Compound	Space group	Case	Functional	Result
zirconium rhodium arsenide (ZrRhAs)	Pnma	(210) facet	learned potential, on a structure that it relaxed and DFT didn't	MLIP adsorption energy E_ads of N at the MLIP-relaxed geometry 0.14 eV
Ru4SiP	P21/m	(010) surface	learned potential, on a structure that it relaxed and DFT didn't	MLIP adsorption energy E_ads of N at the MLIP-relaxed geometry -0.40 eV; MLIP adsorption energy E_ads of O at the MLIP-relaxed geometry 0.01 eV; ΔE_ads(N*) − ΔE_ads(O*) (MLFF energies, MLFF-optimised structures) -0.42 eV
tungsten molybdenum carbide (WMoC2)	P-6m2	(10-10) facet	learned potential, on a structure that it relaxed and DFT didn't	MLIP adsorption energy E_ads of N at the MLIP-relaxed geometry -1.28 eV